DFT results

- Zr₂RhNiCu₂In₂ (P4̄m2): r²SCAN+rVV10 formation energy from the elements -0.5 eV atom⁻¹
- cesium tin bromide (CsSn₂Br₅) (I4/mcm), [110] axis strained uniaxially by +1.5%: r2SCAN E_strained − E_unstrained 0.513 meV/atom, stress along the uniaxial loading direction (positive for tension) 0.327 GPa